{"compound": "Cr2Ir2C", "space_group": "R-3m", "method": "MACE-MPA-0 (machine-learned potential)", "formation enthalpy [eV/atom]": -0.17}
{"compound": "Ni3Au", "space_group": "Pm-3m", "method": "PBEsol", "formation enthalpy [eV/atom]": 0.08}
{"compound": "AgNaIn2Te4", "space_group": "I-42m", "method": "OFR2", "formation enthalpy [eV/atom]": -0.45}
{"compound": "NiCoRu4Ta2", "space_group": "No. 123", "method": "AM05", "remark": "doubtful: it includes the strain energy of another functional's geometry", "formation enthalpy [eV/atom]": -0.21}
{"compound": "Zn3Rh4Sb", "space_group": "No. 139", "method": "HSE06", "remark": "doubtful: it includes the strain energy of another functional's geometry", "formation enthalpy [eV/atom]": -0.68}
{"compound": "MgLaPd4In2", "space_group": "R-3m", "method": "mBEEF", "remark": "doubtful: it includes the strain energy of another functional's geometry", "formation enthalpy [eV/atom]": -0.79}
{"compound": "InAu5S4", "space_group": "No. 2", "method": "PBEsol", "formation enthalpy [eV/atom]": -0.07}
{"compound": "ZnLaSi", "space_group": "No. 187", "method": "LDA", "formation enthalpy [eV/atom]": -0.65}
{"compound": "SnHf3S7Se", "space_group": "No. 156", "method": "r2SCAN+D3(BJ)", "formation enthalpy [eV/atom]": -1.52}
{"compound": "Hg8S6TeSe", "space_group": "No. 6", "method": "WC", "remark": "doubtful: it includes the strain energy of another functional's geometry", "formation enthalpy [eV/atom]": -0.34}
{"compound": "Sn4LiKI10", "space_group": "No. 97", "method": "MACE-MPA-0 (machine-learned potential)", "formation enthalpy [eV/atom]": -0.81}
{"compound": "PbAg2C2O6", "space_group": "P-3", "method": "mBEEF", "remark": "doubtful: it includes the strain energy of another functional's geometry", "formation enthalpy [eV/atom]": -1.14}
{"compound": "C10H8I2N2Pt", "space_group": "No. 15", "method": "r2SCAN+rVV10", "formation enthalpy [eV/atom]": -0.10}
{"compound": "LaAgAuGa2", "space_group": "P4/nmm", "method": "r2SCAN", "formation enthalpy [eV/atom]": -0.56}
{"compound": "SnBeGe2As4", "space_group": "No. 121", "method": "r2SCAN", "formation enthalpy [eV/atom]": 0.02}
{"compound": "AlInPSb", "space_group": "No. 160", "method": "PET-OMat-S (machine-learned potential)", "formation enthalpy [eV/atom]": -0.17}
{"compound": "Hf3Ca4O10", "space_group": "No. 139", "method": "r2SCAN", "formation enthalpy [eV/atom]": -3.54}
{"compound": "FeB-type HfSi", "space_group": "No. 62", "method": "PBEsol", "formation enthalpy [eV/atom]": -0.90, "experiment": "formation enthalpy -142 kJ/mol (298 K)"}
{"compound": "In3Au4Mn", "space_group": "No. 139", "method": "PBEsol", "formation enthalpy [eV/atom]": -0.08}
{"compound": "Rh2Sr2GeSi", "space_group": "No. 99", "method": "PET-OMat-S (machine-learned potential)", "formation enthalpy [eV/atom]": -0.74}
{"compound": "Ga3CuAs2Se2", "space_group": "No. 115", "method": "rev-vdW-DF2", "formation enthalpy [eV/atom]": -0.36}
{"compound": "Hg2SnMg2Te5", "space_group": "No. 160", "method": "r2SCAN", "formation enthalpy [eV/atom]": -0.45}
{"compound": "RuAg2O2F4", "space_group": "C2/m", "method": "SOGGA", "remark": "doubtful: it includes the strain energy of another functional's geometry", "formation enthalpy [eV/atom]": -1.07}
{"compound": "TlLiNaPO4", "space_group": "No. 82", "method": "r2SCAN", "formation enthalpy [eV/atom]": -2.21}
{"compound": "Y2SO6", "space_group": "No. 121", "method": "MACE-MPA-0 (machine-learned potential)", "formation enthalpy [eV/atom]": -2.81}
{"compound": "C12H8N2Te4", "space_group": "No. 2", "method": "r2SCAN+D3(BJ)", "formation enthalpy [eV/atom]": 0.22}
{"compound": "SrHOF", "space_group": "P63mc", "method": "SevenNet-0 (machine-learned potential)", "formation enthalpy [eV/atom]": -2.59}
{"compound": "1T-TaTe2", "space_group": "No. 164", "method": "OFR2", "remark": "doubtful: it includes the strain energy of another functional's geometry", "formation enthalpy [eV/atom]": -0.36}
{"compound": "PtNbSe3Te", "space_group": "No. 8", "method": "rev-vdW-DF2", "formation enthalpy [eV/atom]": -0.48}
{"compound": "CrPt12Zn3", "space_group": "P4/mmm", "method": "HSE06", "formation enthalpy [eV/atom]": -0.43}
{"compound": "Ce2CuAgO2S2", "space_group": "P21/m", "method": "optPBE-vdW", "remark": "doubtful: it includes the strain energy of another functional's geometry", "formation enthalpy [eV/atom]": -2.06}
{"compound": "Ga2Co2RhIrHf2", "space_group": "No. 115", "method": "BEEF-vdW", "formation enthalpy [eV/atom]": -0.65}